When a surface Ti atom (bonded to 5 N, and to C of the adsorbate; 0.1 Å above the adsorbate-free surface's top heavy atom) beside intact adsorbed W(CO)6 on bare TiN(100) (coverage 0.86 per nm²) is calculated with RPBE ΔSCF on r2SCAN+rVV10 geometries (remark: its lab check passed, but had no case like this), the core-level Ti 2p3/2 binding-energy shift (relative to the substrate's own line) is -0.06 eV.